At the AM05 level, Ti₆BSi₂ [P6̄2m] (+1.5% shear, axes [11̄00] and [0001]) shows an electronic density of states at the Fermi level N(EF) of 0.607 states/eV per atom.
According to PBE, LaCo₂B₂ [I4/mmm] has an electronic density of states at the Fermi level N(EF) of 0.445 states/eV per atom.
According to PBE, TaNbC₂ [P6̄m2] (external pressure of 3 GPa) has an electronic density of states at the Fermi level N(EF) of 0.366 states/eV per atom and an average Fermi velocity of 5.397 10⁵ m/s.
According to WC, CdAuP₃ [C2/m] (-3% biaxial strain parallel to (010)) has an electronic density of states at the Fermi level N(EF) of 0.230 states/eV per atom and an average in-plane stress (σxx + σyy)/2 (tensile > 0) of -3.559 GPa.
According to r2SCAN, NbGe2 [Fddd] has an electronic density of states at the Fermi level N(EF) of 0.385 states/eV per atom.
At the LDA level, LiAuSb [P4/nmm] shows an electronic density of states at the Fermi level N(EF) of 0.463 states/eV per atom.
According to r2SCAN, TlAl₇ [R3̄m] has an electronic density of states at the Fermi level N(EF) of 0.407 states/eV per atom.
According to optB88-vdW, Hf₃Zr₂N₅ [C2/m] has an electronic density of states at the Fermi level N(EF) of 0.309 states/eV per atom.
According to PBEsol, AlB2-type BaGa₂ has an electronic density of states at the Fermi level N(EF) of 0.777 states/eV per atom and an average Fermi velocity of 2.772 10⁵ m/s.
According to PBEsol, RuNiAl2 [P4/mmm] (+3.6% uniaxial strain along [001], other dimensions held) has an electronic density of states at the Fermi level N(EF) of 0.362 states/eV per atom, an average Fermi velocity of 5.270 10⁵ m/s, an E(ε) − E(0) of 15.46 meV per atom and a stress along the uniaxial loading direction (positive for tension) of 10.44 GPa.
At the AM05 level, Si₄Ge₃C [P4̄3m] (-1.5% axial strain in the [111] direction) shows an electronic density of states at the Fermi level N(EF) of 0.050 states/eV per atom, an E(ε) − E(0) of 2.459 meV per atom and a stress along the uniaxial loading direction (positive for tension) of -2.888 GPa.
At the r2SCAN+rVV10 level, W2Mo3N5 [P-6m2] (+2.4% uniaxial strain along [0001]) (remark: doubtful) shows an electronic density of states at the Fermi level N(EF) of 0.594 states/eV per atom.
At the PBEsol level, NbMoSe₃S [P3m1] (+3% biaxial strain parallel to (0001)) shows an electronic density of states at the Fermi level N(EF) of 0.522 states/eV per atom.
According to LDA, IrPd3 [P-6m2] (at 4 GPa) has an electronic density of states at the Fermi level N(EF) of 1.738 states/eV per atom.
According to PBE, Mn₄Bi₃As [P6̄m2] (using the Mn₄Sb₃As cell parameters) has an electronic density of states at the Fermi level N(EF) of 0.602 states/eV per atom, a degree of spin polarisation around EF of -2.17 % and a largest atomic spin magnetic moment of 3.083 μB.
According to PBE, CdIn [Pm3̄m] has an electronic density of states at the Fermi level N(EF) of 0.473 states/eV per atom, an average Fermi velocity of 13.38 10⁵ m/s and a ΔE relative to Cmmm of 21.94 meV per atom.
According to LDA, LaAgO₂ [P6̄m2] has an electronic density of states at the Fermi level N(EF) of 0.096 states/eV per atom.
According to PBEsol, TaZrSi2 [R-3m] (+2% biaxial strain in the (0001) plane) has an electronic density of states at the Fermi level N(EF) of 0.553 states/eV per atom, an E(ε) − E(0) of 4.292 meV per atom and an average in-plane stress (σxx + σyy)/2 (tensile > 0) of 2.023 GPa.
According to PBEsol, NiSi₂ [Fm3̄m] has an electronic density of states at the Fermi level N(EF) of 0.290 states/eV per atom, an average Fermi velocity of 6.640 10⁵ m/s, a modulus of rigidity (Hill average) of 52.69 GPa, a Young's modulus (Voigt–Reuss–Hill average) of 142.4 GPa, a C11 of 200.0 GPa and a C12 of 139.2 GPa.
At the PBE level, AuAgHg₂ [Pmm2] (-1.5% biaxial strain parallel to (001)) shows an electronic density of states at the Fermi level N(EF) of 0.322 states/eV per atom.
At the PBE level, MgFeO₂ [R3̄m] shows an electronic density of states at the Fermi level N(EF) of 0.452 states/eV per atom, an average Fermi velocity of 2.429 10⁵ m/s, a degree of spin polarisation around EF of -100 % and a largest atomic spin magnetic moment of 3.537 μB.
According to PBEsol, Ba₂CuTe₃ [P6̄] has an electronic density of states at the Fermi level N(EF) of 1.341 states/eV per atom.
According to vdW-DF-cx, WMo [Cmmm] has an electronic density of states at the Fermi level N(EF) of 0.525 states/eV per atom and an average Fermi velocity of 8.161 10⁵ m/s.
At the optB88-vdW level, CuBiH₄ [Cmmm] (external pressure of 8 GPa) shows an electronic density of states at the Fermi level N(EF) of 0.205 states/eV per atom.